Computed values

Compound & Symmetry & System & Functional & Remark & Result \\
\hline
monoclinic hafnium oxide & - & Si–Ca defect pair (Si_Hf–Ca_Hf), charge -1, spin 1/2, about C1 symmetry, nucleus: O with 1 Si at 1.83 Å and 2 Hf at 2.12 Å, 2.48 Å from the atom with the most spin & HSE06 & this charge is never the stable one & a_iso(¹⁷O) -2.95 MHz; ¹⁷O dipolar hyperfine coupling T (A∥ = a_iso + 2T) -3.24 MHz; ¹⁷O quadrupolar coupling constant C_Q -2.86 MHz; nuclear quadrupole coupling asymmetry η 0.80; spin-up minus spin-down electron count in the atom's Voronoi cell 0.017 electrons; p contribution to the site's PAW-sphere spin magnetisation 0.015 electrons \\
HZO (HfZrO₄) & Pc & Cr on the Hf site, polar orthorhombic phase, Hf and Zr in alternate (001) planes, charge -2, spin 2, about C1 symmetry, nucleus: O with 1 Hf at 2.04 Å and 2 Zr at 2.04 to 2.14 Å, 2.66 Å from the atom with the most spin & PBEsol on HSE06 geometries & - & a_iso(¹⁷O) -6.09 MHz; ¹⁷O dipolar hyperfine coupling T (A∥ = a_iso + 2T) -0.71 MHz; ¹⁷O quadrupolar coupling constant C_Q 0.86 MHz; spin-up minus spin-down electron count in the atom's Voronoi cell 0.030 electrons \\
hafnon (hafnium silicate) & - & P–N defect pair (P_Si–N_O), charge -1, spin 1/2, about C1 symmetry, nucleus: O with 1 P at 1.55 Å and 2 Hf at 2.24 Å, 2.24 Å from the atom with the most spin & r2SCAN on HSE06 geometries & this charge is never the stable one; in a test radical the isotropic part was over 25% off the all-electron value & a_iso(¹⁷O) 3.04 MHz; ¹⁷O dipolar hyperfine coupling T (A∥ = a_iso + 2T) -0.44 MHz \\
zinc oxide (ZnO) & - & vacancy–S defect pair (Vac_Zn–S_O), charge +1, spin 1/2, about C1 symmetry, nucleus: O with 4 Zn at 1.92 to 1.99 Å, 3.15 Å from the atom with the most spin & HSE06 & - & a_iso(¹⁷O) -6.43 MHz; ¹⁷O dipolar hyperfine coupling T (A∥ = a_iso + 2T) -3.53 MHz; ¹⁷O quadrupolar coupling constant C_Q -0.44 MHz; nuclear quadrupole coupling asymmetry η 0.71; spin-up minus spin-down electron count in the atom's Voronoi cell 0.020 electrons; N_s↑ − N_s↓ in the atom's PAW sphere 0.001 electrons \\
hexagonal La2O3 & P-3m1 & Sc on La's site, charge +1, spin 1/2, about Cs symmetry, nucleus: O with 4 La at 2.38 to 2.46 Å, 3.0 Å from the atom with the most spin, mean of 2 alike & r2SCAN on HSE06 geometries & in a test radical the isotropic part was over 25% off the all-electron value & a_iso(¹⁷O) -4.12 MHz; ¹⁷O dipolar hyperfine coupling T (A∥ = a_iso + 2T) -5.35 MHz \\
sapphire (alumina) & - & O–Y defect pair (Oᵢ–Y_Al), charge +2, spin 1, about C1 symmetry, nucleus: O with 1 O at 1.38 Å, 1 Al at 1.81 Å and 1 Y at 2.37 Å, part of the defect, 3.97 Å from the atom with the most spin & HSE06 & - & a_iso(¹⁷O) -63.2 MHz; ¹⁷O dipolar hyperfine coupling T (A∥ = a_iso + 2T) -25.7 MHz; ¹⁷O quadrupolar coupling constant C_Q -17.2 MHz; nuclear quadrupole coupling asymmetry η 0.71; spin-up minus spin-down electron count in the atom's Voronoi cell 0.284 electrons; N_s↑ − N_s↓ in the atom's PAW sphere 0.016 electrons \\
alpha-quartz silica & - & Zr–Sn defect pair (Zr_Si–Sn_Si), charge +1, spin 1/2, about C1 symmetry, nucleus: O with 1 Si at 1.61 Å and 1 Zr at 1.89 Å, 2.55 Å from the atom with the most spin & HSE06 & - & a_iso(¹⁷O) -5.98 MHz; ¹⁷O dipolar hyperfine coupling T (A∥ = a_iso + 2T) -6.06 MHz; ¹⁷O quadrupolar coupling constant C_Q -2.77 MHz; nuclear quadrupole coupling asymmetry η 0.33; spin-up minus spin-down electron count in the atom's Voronoi cell 0.032 electrons; N_s↑ − N_s↓ in the atom's PAW sphere 0.001 electrons \\
monoclinic zirconia & P2₁/c & Ta–Ga defect pair (Ta_Zr–Ga_Zr), charge -1, spin 1/2, about C1 symmetry, nucleus: O with 1 Ga at 2.07 Å, 2 Zr at 2.17 to 2.42 Å and 1 Ta at 2.22 Å, 2.22 Å from the atom with the most spin & DD-PBE0 on HSE06 geometries & - & a_iso(¹⁷O) -0.03 MHz; ¹⁷O dipolar hyperfine coupling T (A∥ = a_iso + 2T) -3.20 MHz; ¹⁷O quadrupolar coupling constant C_Q -2.53 MHz; spin-up minus spin-down electron count in the atom's Voronoi cell 0.030 electrons \\